DD-RSH-CAM predicts that the Li interstitial in Ge<sub>4</sub>Se<sub>3</sub>S (space group P-1) (alloy with an ordered atomic arrangement) has a d<sub>min</sub>(Li–S), q = +1 of 2.33 Å.